| formula | system | theory | result |
|---|---|---|---|
| gaseous W(vtms)(CO)4 | name: tetracarbonyl(vinyltrimethylsilane)tungsten | ωB97X-D3(BJ) | Hirshfeld charge on the W atom 0.11 e; Hirshfeld charge on the vinyltrimethylsilane ligand 0.08 e; least positive Hirshfeld charge on one carbonyl ligand -0.11 e; most positive Hirshfeld charge on one carbonyl ligand -0.01 e |
| gaseous W(CO)5(py) | name: pentacarbonyl(pyridine)tungsten | ωB97X-D3(BJ) | Hirshfeld charge on the W atom 0.02 e; least positive Hirshfeld charge on one carbonyl ligand -0.12 e; most positive Hirshfeld charge on one carbonyl ligand -0.04 e; Hirshfeld charge on the pyridine ligand 0.26 e |
| gaseous WO2(NEt2)2⁻ | doublet, anion of: bis(diethylamido)dioxotungsten | ωB97X-D3(BJ) | Hirshfeld charge on the W atom 0.61 e; Hirshfeld charge on each O atom -0.48 e; least positive Hirshfeld charge on one diethylamido ligand -0.34 e; most positive Hirshfeld charge on one diethylamido ligand -0.31 e; Hirshfeld spin population on the W atom 0.75; Hirshfeld spin population on each O atom 0.03 |